According to r²SCAN+D3(BJ), a Si dopant on a B site in B2Ba2O6Sr in No. 166 (substitution level 1/8) has a net spin magnetization integrated over the cell of 1 μ_B and a max. atomic spin moment m_s of 0.075 μ_B.
According to r2SCAN, an As dopant on a Bi site in BiMnNa in No. 129 (substitution level 1/8) has a net spin magnetization integrated over the cell of 0.000 μ_B and a max. atomic spin moment m_s of 4.359 μ_B.
According to r²SCAN+rVV10, Na substituting for Ca in CaRuO4 in I41/amd (1 in 6) (remark: doubtful) has a net spin magnetization integrated over the cell of 0.021 μ_B and a max. atomic spin moment m_s of 0.872 μ_B.
According to PBEsol, a Pd dopant on a Mg site in MgO3V in No. 63 (substitution level 1/6) has a net spin magnetization integrated over the cell of 4 μ_B and a max. atomic spin moment m_s of 0.617 μ_B.
At the PBEsol level, a Nb dopant on a U site in cesium monouranate (Cs2UO4) in No. 139 (substitution level 1/5) shows a net spin magnetization integrated over the cell of 1 μ_B and a max. atomic spin moment m_s of 0.113 μ_B.
At the HSE03 level, a neutral Zr antisite on the Hf site in CrHfN4Zr2 in No. 119 (32 atoms/cell) shows a net spin magnetization integrated over the cell of 13.46 μ_B and a max. atomic spin moment m_s of 3.084 μ_B.
According to PBEsol, a Ni dopant on an Au site in AuRb3Sn4 in No. 59 (substitution level 1/4) (remark: doubtful) has a net spin magnetization integrated over the cell of 0.115 μ_B and a max. atomic spin moment m_s of 0.062 μ_B.
According to PBEsol, neutral Li at an interstitial site in BrI2La in No. 11 (32 atoms/cell) (remark: doubtful: the moment doesn't fit the electron count, so bands are partly filled on this k-mesh) has a net spin magnetization integrated over the cell of 0.554 μ_B and a max. atomic spin moment m_s of 0.071 μ_B.
At the PBEsol level, a Fe dopant on a Mg site in trirutile-type magnesium tantalate (substitution level 1/4) shows a net spin magnetization integrated over the cell of 4 μ_B and a max. atomic spin moment m_s of 3.437 μ_B.
According to r²SCAN+D3(BJ), a neutral In vacancy (site 2 of 5) in Al3As8In5 in No. 8 (32 atoms/cell) has a net spin magnetization integrated over the cell of 0.958 μ_B and a max. atomic spin moment m_s of 0.376 μ_B.
At the SCAN+rVV10 level, a Bi dopant on a Te site in S4SnTe in No. 31 (substitution level 1/4) (remark: doubtful: the moment doesn't fit the electron count, so bands are partly filled on this k-mesh) shows a net spin magnetization integrated over the cell of 0.555 μ_B and a max. atomic spin moment m_s of 0.062 μ_B.
According to LDA, a neutral Br vacancy in Br2FGeRb in No. 11 (40 atoms/cell) has a net spin magnetization integrated over the cell of 1 μ_B and a max. atomic spin moment m_s of 0.772 μ_B.